At the r2SCAN level, Mg on Ga's site next to interstitial F in wurtzite GaN (P63mc) (charge 0) (remark: such values missed their lab check) shows an initial-state N 1s binding-energy shift from the perfect crystal (one atom 2.0 Å from the defect's centre) of -1.01 eV, an initial-state N 1s binding-energy shift from the perfect crystal (mean over 2 atoms 2.3 Å from the defect's centre, the lower in value of 2 sorts there) of -0.89 eV, an initial-state N 1s binding-energy shift from the perfect crystal (one atom 2.3 Å from the defect's centre, the higher in value of 2 sorts there) of 2.27 eV, an initial-state N 1s binding-energy shift from the perfect crystal (one atom 3.3 Å from the defect's centre) of 0.20 eV and an initial-state N 1s binding-energy shift from the perfect crystal (mean over 2 atoms 3.5 Å from the defect's centre) of 0.13 eV.
According to r2SCAN, Ge on Al's site next to Sc on Al's site in wurtzite AlN (P63mc) (charge +1) (remark: such values missed their lab check) has an initial-state N 1s binding-energy shift from the perfect crystal (one atom 3.4 Å from the defect's centre, the lower in value of 2 sorts there) of 0.48 eV, an initial-state N 1s binding-energy shift from the perfect crystal (one atom 3.4 Å from the defect's centre, the higher in value of 2 sorts there) of 0.72 eV and an initial-state N 1s binding-energy shift from the perfect crystal (one atom 3.5 Å from the defect's centre) of 0.13 eV.
At the r2SCAN level, antisite N on the B sublattice paired with an Al atom occupying a B lattice site in h-boron nitride (#194) (expt. lattice, Q = +2) (remark: such values missed their lab check) shows an initial-state N 1s binding-energy shift from the perfect crystal (one atom 1.0 Å from the defect's centre) of 4.48 eV, an initial-state N 1s binding-energy shift from the perfect crystal (one atom 1.8 Å from the defect's centre, the lower in value of 2 sorts there) of 0.76 eV, an initial-state N 1s binding-energy shift from the perfect crystal (one atom 1.8 Å from the defect's centre, the higher in value of 2 sorts there) of 9.89 eV, an initial-state N 1s binding-energy shift from the perfect crystal (one atom 2.2 Å from the defect's centre) of 5.14 eV, an initial-state N 1s binding-energy shift from the perfect crystal (one atom 2.4 Å from the defect's centre) of 0.32 eV and an initial-state N 1s binding-energy shift from the perfect crystal (one atom 2.8 Å from the defect's centre) of 2.93 eV.
At the r2SCAN level, antisite N on the O sublattice paired with antisite N on the O sublattice in sinoite (disilicon dinitride oxide) (defect charge of +2) (remark: such values missed their lab check) shows an initial-state N 1s binding-energy shift from the perfect crystal (one atom 0.0 Å from the defect's centre) of 5.74 eV, an initial-state N 1s binding-energy shift from the perfect crystal (one atom 1.3 Å from the defect's centre) of 5.57 eV, an initial-state N 1s binding-energy shift from the perfect crystal (mean over 2 atoms 2.5 Å from the defect's centre) of 1.30 eV, an initial-state N 1s binding-energy shift from the perfect crystal (mean over 2 atoms 2.7 Å from the defect's centre) of 1.60 eV, an initial-state N 1s binding-energy shift from the perfect crystal (one atom 3.2 Å from the defect's centre) of 1.76 eV and an initial-state N 1s binding-energy shift from the perfect crystal (one atom 3.3 Å from the defect's centre) of 1.76 eV.
At the r2SCAN level, a Ti atom occupying a Si lattice site paired with a P atom occupying a Si lattice site in β-silicon nitride (defect charge of +1) (remark: such values missed their lab check) shows an initial-state N 1s binding-energy shift from the perfect crystal (one atom 1.0 Å from the defect's centre) of 0.94 eV, an initial-state N 1s binding-energy shift from the perfect crystal (one atom 2.2 Å from the defect's centre, the lower in value of 2 sorts there) of 1.45 eV, an initial-state N 1s binding-energy shift from the perfect crystal (one atom 2.2 Å from the defect's centre, the higher in value of 2 sorts there) of 1.53 eV, an initial-state N 1s binding-energy shift from the perfect crystal (one atom 2.4 Å from the defect's centre, the lower in value of 2 sorts there) of 0.34 eV, an initial-state N 1s binding-energy shift from the perfect crystal (one atom 2.4 Å from the defect's centre, the higher in value of 2 sorts there) of 0.48 eV and an initial-state Si 2p binding-energy shift from the perfect crystal (one atom 2.7 Å from the defect's centre) of 0.70 eV.